We ran PBEsol ΔSCF on r²SCAN+rVV10 geometries on an Al atom (in C4H10AlO2; bonded to 2 O, and to 3 O of the surface) of the adsorbed product of the step O-AlMe(OiPr)* + H2O2 → O-Al(OMe)(OiPr)* + H2O (earlier: AlMe2(OiPr) monomer binds at O-H and loses Me as CH4) on hydroxylated α-Al₂O₃(0001) (15.3 bridging OH/nm²) (0.73 nm⁻² coverage) (remark: not checked against measurements; the product may have lower forms) and found that its Al 2p3/2 core-level binding energy shift ΔEB referenced to Al bonded to O and 2 C in the free Al(CH3)2(OiPr) molecule is -1.91 eV. When SiH2CH3 adsorbed on Ni/Si-terminated NiSi(111) precovered with 1.9 (EtCp) per nm² (1.54 nm² cell) is calculated with rev-vdW-DF2, the shortest bond from adsorbate Si to surface Si is 2.36 Å, the carbon–hydrogen bond length in the adsorbate is 1.10 Å, the carbon–silicon bond length in the adsorbate is 1.89 Å and the silicon–hydrogen bond length in the adsorbate is 1.50 Å. We ran rev-vdW-DF2//r²SCAN+rVV10 on the etch step *RuO2 + *Cl → RuO2Cl(g) (the Ru is an adatom, and takes Cl from the terrace) on Ru(10-10) + 6.5 Cl nm⁻² (terrace) (0.92 nm² surface cell) (remark: not checked against measurements; its electronic state is in doubt; r2SCAN+rVV10's magnetism here may be an artefact) and found that its reaction energy to the adsorbed products, before desorption is 0.22 eV. When Zn on Al's site next to a vacancy of N in wurtzite AlN (space group P63mc) (net spin 1 μB at charge +1 and 0 μB at charge 0) is calculated with r²SCAN (remark: such energies were too low in their lab check), the vertical emission energy for radiative electron capture at charge state +1 is 2.82 eV, the vertical electron photoionization energy of the defect in charge state 0 is 4.90 eV and the vertical optical ionization energy, hole to the valence band, initial charge state +1 is 2.08 eV. We ran RPBE//r²SCAN+rVV10 on the reaction Hf* + 4 F* + 4 Zn(C2H5)2(g) → Hf vacancy + Hf(C2H5)4(g) + 4 ZnF(C2H5)(g) at a top Hf atom (originally bonded to 6 F) on a-HfOF₂ (1.39 nm² surface cell) (remark: r2SCAN+rVV10 missed its lab check on which materials etch; one site of one small amorphous model) and found that its energy of the overall reaction per atom removed is 5.78 eV. We ran HSE06 on Rh on Zr's site in monoclinic ZrO2 (space group P21/c) (charge +1, spin 1, about C1 symmetry, nucleus: O with 1 Rh at 1.82 Å and 2 Zr at 2.37 to 2.43 Å, 1.82 Å from the atom with the most spin) and found that its ¹⁷O HFC principal value Aii (lowest in magnitude) is -18.3 MHz, its principal component of A(¹⁷O) with the second-largest magnitude is 22.1 MHz, its ¹⁷O principal hyperfine coupling constant (largest in magnitude) is -65.0 MHz and its core-polarisation term of the isotropic ¹⁷O HFCC is 36.5 MHz. We ran r²SCAN+rVV10 on the reaction O-W(NtBu)2(NMe2)* + H2S → O-W(NtBu)2(SH)* + HNMe2 (co-reactant's ligand exchange; following O-H* + W(NtBu)2(NMe2)2 → O-W(NtBu)2(NMe2)* + HNMe2; the grafted W is bonded to one O of the surface) on α-cristobalite SiO₂(101) with a single-silanol surface concentration of 4.9 × 10¹⁴ cm⁻² (1.63 nm² supercell) and found that its ZPE contribution to Ea (from the adsorbed state) is -0.08 eV, its ΔZPE‡ relative to the separated reactants is -0.01 eV, its ΔZPE of adsorption prior to reaction is 0.07 eV and its reaction zero-point energy change ΔZPE (infinitely separated reactants to infinitely separated products) is 0.13 eV. When interstitial C next to a vacancy of Ti in TiSi (space group Pnma) is calculated with r²SCAN + defect scattering theory (remark: not checked against measurements; only the initial slope, as a whole at.% may add far less; only metastable, as the same atoms are lower as a pair), the orientationally averaged specific residual resistivity (dilute limit) is 87.8 μΩ cm per at.%, the a-axis residual resistivity per atomic percent in the dilute limit is 91.5 μΩ cm per at.%, the specific residual resistivity along the b axis (dilute limit) is 87.3 μΩ cm per at.% and the c-axis residual resistivity per atomic percent in the dilute limit is 84.6 μΩ cm per at.%.